Calculated properties

[DFT-HSE06] ordered Mg0.8Zn0.2S0.2Se0.8 (space group P1, No. 1), uniaxially strained by -3% along [001]: average electron effective mass = 0.20 mₑ
[DFT-r2SCAN] ordered CuIn0.5Ga0.5S2 (space group I-42m, No. 121), at 6 gigapascals: average electron effective mass = 0.15 mₑ
[TASK] BaRhO6I (space group P312), at 15 GPa: average electron effective mass = 1.39 mₑ
[GLLB-SC] ZnSnSSe (space group P63mc), +1% biaxial strain in the (0001) plane, other dimensions held (remark: doubtful): average electron effective mass = 0.47 mₑ
[DFT-r2SCAN] Cu7LiO4 (space group C2/m, No. 12): average electron effective mass = 1.70 mₑ
[DFT-r2SCAN] BeZnSe2 (space group Cm), +1.6% uniaxial strain along [010]: average electron effective mass = 0.19 mₑ
[optB88-vdW] β-cristobalite SiO2 (space group I-42d): average electron effective mass = 0.57 mₑ [observed: SiO2 (amorphous): electron mass 0.5 m_e (film, tunnelling effective mass, thermally grown thin oxide, Fowler-Nordheim tunnelling)]
[optB88-vdW] C16H16N2S4 (space group P-1, No. 2), at 2 gigapascals (remark: doubtful): average electron effective mass = 2.34 mₑ
[DFT-r2SCAN] ZnCu2SiS3Te (space group P1, No. 1): average electron effective mass = 0.25 mₑ
[r²SCAN+D3(BJ)] C2N2O6S2 (space group C2/c, No. 15), at 1.5 gigapascals: average electron effective mass = 3.44 mₑ
[r²SCAN+rVV10] ordered Mg0.4Cd0.2Hg0.4Te (space group C2221, No. 20): average electron effective mass = 0.10 mₑ
[r²SCAN+D3(BJ)] Xe (xenon) (space group P63/mmc, No. 194), at 3 gigapascals: average electron effective mass = 0.32 mₑ
[r²SCAN+D3(BJ)] PdPt5S12 (space group C2/m, No. 12): average electron effective mass = 0.33 mₑ
[DFT-PBEsol] Na4LiI5 (space group R-3m), -2% biaxial strain in the (11-20) plane: average electron effective mass = 0.26 mₑ
[mTASK] scheelite-type LuVO4 (space group I41/a), +1.6% biaxial strain in the (001) plane: average electron effective mass = 2.46 mₑ
[BEEF-vdW] Sr2SeI2 (space group R-3m, No. 166): average electron effective mass = 0.83 mₑ